Computed values

* CH3CH2CH2* dissociation to CH3CHCH2* + H* on the NiSi(111) surface exposing both Ni and Si: rev-vdW-DF2 (remark: the barrier may be too low, as DFT didn't follow the whole path) C-H distance in the transition state (breaking bond) 1.98 Å, magnitude of the transition state's imaginary frequency (rigid slab) 364 cm-1, net Bader charge on the adsorbate in the transition state -0.77 e, zero-point correction to the forward barrier -0.18 eV
* the reaction cyclo[CCH(O)CH2CH2CCHCHCH]* + O* → cyclo[C(O)CCHCHCHCCH2CH2]* + OH* on Rh(211): rev-vdW-DF2 C-H distance in the transition state (breaking bond) 1.33 Å, H-O distance in the transition state (forming bond) 1.27 Å, magnitude of the transition state's imaginary frequency (rigid slab) 1369 cm-1, net Bader charge on the adsorbate in the transition state -1.32 e, zero-point correction to the forward barrier -0.13 eV
* *CH3NC(CH3)NC → *CH2NC(CH3)NC + *H over Ru(10-15): rev-vdW-DF2 C-H distance in the transition state (breaking bond) 1.48 Å, magnitude of the transition state's imaginary frequency (rigid slab) 904 cm-1, net Bader charge on the adsorbate in the transition state -0.95 e, zero-point correction to the forward barrier -0.18 eV
* the reaction CH2CH* → C2H2* + H* on Co/Si-terminated CoSi(100): rev-vdW-DF2 C-H distance in the transition state (breaking bond) 1.46 Å, magnitude of the transition state's imaginary frequency (rigid slab) 594 cm-1, net Bader charge on the adsorbate in the transition state -1.08 e, zero-point correction to the forward barrier -0.15 eV
* elementary step cyclo[C(CHCH)CHCHCHCH]* + O* -> cyclo[C(CHCH)CCHCHCH]* + OH* on the Ir(211) surface: rev-vdW-DF2 C-H distance in the transition state (breaking bond) 1.71 Å, H-O distance in the transition state (forming bond) 1.12 Å, magnitude of the transition state's imaginary frequency (rigid slab) 457 cm-1, net Bader charge on the adsorbate in the transition state -1.05 e, zero-point correction to the forward barrier -0.17 eV
* surface step CH2C(O)CHO* + O* → CH2C(O)CO* + OH* on the (111) face of copper: rev-vdW-DF2 C-H distance in the transition state (breaking bond) 1.40 Å, H-O distance in the transition state (forming bond) 1.24 Å, magnitude of the transition state's imaginary frequency (rigid slab) 1480 cm-1, net Bader charge on the adsorbate in the transition state -1.30 e, zero-point correction to the forward barrier -0.22 eV
* the reaction cyclo[C(CH2CH3)CH2CH2CH2CHCH]* → cyclo[C(CH2CH3)CH2CH2CHCHCH]* + H* on Mo(111): rev-vdW-DF2 C-H distance in the transition state (breaking bond) 1.51 Å, magnitude of the transition state's imaginary frequency (rigid slab) 854 cm-1, net Bader charge on the adsorbate in the transition state -1.02 e, zero-point correction to the forward barrier -0.13 eV
* *C2H5 → *CH3CH + *H over Pt(111): rev-vdW-DF2 C-H distance in the transition state (breaking bond) 1.51 Å, magnitude of the transition state's imaginary frequency (rigid slab) 709 cm-1, net Bader charge on the adsorbate in the transition state 0.09 e, zero-point correction to the forward barrier -0.14 eV
* CH3NH2(ads) → CH2NH2(ads) + H(ads) on Al-terminated θ-phase CuAl2(001): rev-vdW-DF2 C-H distance in the transition state (breaking bond) 1.51 Å, magnitude of the transition state's imaginary frequency (rigid slab) 1166 cm-1, net Bader charge on the adsorbate in the transition state -0.89 e, zero-point correction to the forward barrier -0.20 eV
* formation of C2H4* and an adsorbed hydrogen atom from C2H5* on silicon-terminated C49-type TiSi2(021) (Miller indices for a < c < b): rev-vdW-DF2 C-H distance in the transition state (breaking bond) 1.75 Å, magnitude of the transition state's imaginary frequency (rigid slab) 509 cm-1, net Bader charge on the adsorbate in the transition state -1.34 e, zero-point correction to the forward barrier -0.17 eV
* *CH3CHCHC → *CH3CCHC + *H over Co(0001): rev-vdW-DF2 C-H distance in the transition state (breaking bond) 1.61 Å, magnitude of the transition state's imaginary frequency (rigid slab) 838 cm-1, net Bader charge on the adsorbate in the transition state -0.83 e, zero-point correction to the forward barrier -0.16 eV
* *CH3C(CH)NC → *CH3C(C)NC + *H over Ni(111): rev-vdW-DF2 C-H distance in the transition state (breaking bond) 1.53 Å, magnitude of the transition state's imaginary frequency (rigid slab) 824 cm-1, net Bader charge on the adsorbate in the transition state -0.78 e, zero-point correction to the forward barrier -0.14 eV